At the r2SCAN meta-GGA level, RbAg$_3$S$_2$ (space group C2/m) shows an optical permittivity ε$_{opt}$ of 6.50, an ε$_{ion}$ of 6.63, a refr. index of 2.55, a n$_{max}$ − n$_{min}$ of 0.396, a reflectivity below the band gap of 0.190 and an electronic polarizability volume of 21.5 Å³ per formula unit. At the r²SCAN and HSE06 level, MnMo2S4 (space group C2/m) shows an optical permittivity ε$_{opt}$ of 12.5, an ε$_{ion}$ of 3.50, a refr. index of 3.54, a n$_{max}$ − n$_{min}$ of 1.106, a reflectivity below the band gap of 0.313 and an electronic polarizability volume of 22.7 Å³ per formula unit. At the r²SCAN+U and HSE06 level, Ba$_2$CrTaO$_6$ (space group Fm$\bar{3}$m) shows an optical permittivity ε$_{opt}$ of 4.71, an ε$_{ion}$ of 17.4, a refr. index of 2.17, a n$_{max}$ − n$_{min}$ of 0.000, a reflectivity below the band gap of 0.136 and an electronic polarizability volume of 17.3 Å³ per formula unit. At the r2SCAN meta-GGA level, Nb$_2$FeNiSn$_2$ (space group I$\bar{4}$2d) shows an optical permittivity ε$_{opt}$ of 24.2, an ε$_{ion}$ of 14.0, a refr. index of 4.92, a n$_{max}$ − n$_{min}$ of 0.046, a reflectivity below the band gap of 0.439 and an electronic polarizability volume of 22.3 Å³ per formula unit. At the HSE06 hybrid DFT level, CrSnO$_4$ (space group C2/m) shows an optical permittivity ε$_{opt}$ of 5.86, a refr. index of 2.42, a n$_{max}$ − n$_{min}$ of 0.599, a reflectivity below the band gap of 0.172 and an electronic polarizability volume of 9.61 Å³ per formula unit. According to r2SCAN meta-GGA, Rb$_2$UO$_2$Cl$_4$·2H$_2$O (space group P$\bar{1}$) has an optical permittivity ε$_{opt}$ of 2.58, an ε$_{ion}$ of 3.00, a refr. index of 1.60, a n$_{max}$ − n$_{min}$ of 0.096, a reflectivity below the band gap of 0.054 and an electronic polarizability volume of 24.6 Å³ per formula unit. According to HSE06 hybrid DFT, YAgSnS4 (space group Imma) has an optical permittivity ε$_{opt}$ of 6.53, a refr. index of 2.55, a n$_{max}$ − n$_{min}$ of 0.030, a reflectivity below the band gap of 0.191 and an electronic polarizability volume of 25.9 Å³ per formula unit. According to HSE06 hybrid DFT, Ga$_7$BN$_8$ (space group Cm) has an optical permittivity ε$_{opt}$ of 5.17, a refr. index of 2.27, a n$_{max}$ − n$_{min}$ of 0.030, a reflectivity below the band gap of 0.151 and an electronic polarizability volume of 23.5 Å³ per formula unit. According to HSE06 hybrid DFT, BaTaAsO6 (space group P312) has an optical permittivity ε$_{opt}$ of 3.42, a refr. index of 1.85, a n$_{max}$ − n$_{min}$ of 0.198, a reflectivity below the band gap of 0.089 and an electronic polarizability volume of 14.1 Å³ per formula unit. At the r²SCAN and r²SCAN+rVV10 level, ZnMoTeO$_6$ (space group P2$_1$2$_1$2) shows an optical permittivity ε$_{opt}$ of 4.62, an ε$_{ion}$ of 11.2, a refr. index of 2.15, a n$_{max}$ − n$_{min}$ of 0.284, a reflectivity below the band gap of 0.133 and an electronic polarizability volume of 15.1 Å³ per formula unit. According to HSE06 hybrid DFT, CdInSbTe (space group R3m) has an optical permittivity ε$_{opt}$ of 10.1, a refr. index of 3.17, a n$_{max}$ − n$_{min}$ of 0.114, a reflectivity below the band gap of 0.271 and an electronic polarizability volume of 24.9 Å³ per formula unit. According to HSE06 hybrid DFT, CaHf(SO$_4$)$_3$ (space group R3c) has an optical permittivity ε$_{opt}$ of 2.34, a refr. index of 1.53, a n$_{max}$ − n$_{min}$ of 0.004, a reflectivity below the band gap of 0.044 and an electronic polarizability volume of 20.0 Å³ per formula unit. According to HSE06 hybrid DFT, Y2O2(O2) (space group C2/m) has an optical permittivity ε$_{opt}$ of 3.65, a refr. index of 1.91, a n$_{max}$ − n$_{min}$ of 0.126, a reflectivity below the band gap of 0.098 and an electronic polarizability volume of 8.64 Å³ per formula unit. When ZnSe (F-43m) is measured, the electronic permittivity is 5.7 and the refractive index is 2.4 (infrared). At the HSE06 hybrid DFT level, 4H-zinc monoselenide shows an optical permittivity ε$_{opt}$ of 6.00, a refr. index of 2.45, a n$_{max}$ − n$_{min}$ of 0.011, a reflectivity below the band gap of 0.177 and an electronic polarizability volume of 6.79 Å³ per formula unit. Measurements on Gd2GeO5 (P21/c) find a refractive index of 1.941. According to HSE06 hybrid DFT, Gd$_2$GeO$_5$ (space group Pnma) has an optical permittivity ε$_{opt}$ of 3.66, a refr. index of 1.91, a n$_{max}$ − n$_{min}$ of 0.034, a reflectivity below the band gap of 0.098 and an electronic polarizability volume of 12.2 Å³ per formula unit. At the HSE06 hybrid DFT level, ZnMnO2 (space group Pna21) shows an optical permittivity ε$_{opt}$ of 3.84, a refr. index of 1.96, a n$_{max}$ − n$_{min}$ of 0.016, a reflectivity below the band gap of 0.105 and an electronic polarizability volume of 5.84 Å³ per formula unit. According to r²SCAN and r²SCAN+rVV10, Cs$_2$Ag$_2$ZrTe$_4$ (space group C222) has an optical permittivity ε$_{opt}$ of 5.69, an ε$_{ion}$ of 2.47, a refr. index of 2.39, a n$_{max}$ − n$_{min}$ of 0.162, a reflectivity below the band gap of 0.168 and an electronic polarizability volume of 47.4 Å³ per formula unit. According to HSE06 hybrid DFT, Ba$_3$Co$_2$RuO$_9$ (space group Cm) has an optical permittivity ε$_{opt}$ of 5.53, a refr. index of 2.35, a n$_{max}$ − n$_{min}$ of 0.339, a reflectivity below the band gap of 0.163 and an electronic polarizability volume of 28.5 Å³ per formula unit. At the HSE06 hybrid DFT level, BaFeF$_5$ (space group P2$_1$/c) shows an optical permittivity ε$_{opt}$ of 2.35, a refr. index of 1.53, a n$_{max}$ − n$_{min}$ of 0.042, a reflectivity below the band gap of 0.044 and an electronic polarizability volume of 7.94 Å³ per formula unit. At the r²SCAN+U and HSE06 level, FeGe$_2$O$_4$ (space group Imma) (remark: has imaginary modes) shows an optical permittivity ε$_{opt}$ of 5.11, a refr. index of 2.26, a n$_{max}$ − n$_{min}$ of 0.020, a reflectivity below the band gap of 0.150, an electronic polarizability volume of 11.4 Å³ per formula unit and a max. polar LO freq. of 688 cm-1. At the HSE06 hybrid DFT level, potassium strontium orthovanadate (space group Pnma) shows an optical permittivity ε$_{opt}$ of 3.07, a refr. index of 1.75, a n$_{max}$ − n$_{min}$ of 0.016, a reflectivity below the band gap of 0.075 and an electronic polarizability volume of 10.5 Å³ per formula unit. At the r2SCAN meta-GGA level, Na$_6$O(SO$_4$)$_2$ (space group Fm$\bar{3}$m) shows an optical permittivity ε$_{opt}$ of 2.24, an ε$_{ion}$ of 2.67, a refr. index of 1.50, a n$_{max}$ − n$_{min}$ of 0.000, a reflectivity below the band gap of 0.040 and an electronic polarizability volume of 15.6 Å³ per formula unit. According to r²SCAN and r²SCAN+rVV10, MgCdSe$_2$ (space group P$\bar{4}$m2) has an optical permittivity ε$_{opt}$ of 5.18, an ε$_{ion}$ of 2.83, a refr. index of 2.28, a n$_{max}$ − n$_{min}$ of 0.012, a reflectivity below the band gap of 0.152 and an electronic polarizability volume of 15.1 Å³ per formula unit. In the lab, HoOF (phase not stated) shows a refractive index of 1.785 (at 589 nm). At the HSE06 hybrid DFT level, rhombohedral holmium oxide fluoride shows an optical permittivity ε$_{opt}$ of 3.11, a refr. index of 1.76, a n$_{max}$ − n$_{min}$ of 0.053, a reflectivity below the band gap of 0.077 and an electronic polarizability volume of 3.78 Å³ per formula unit.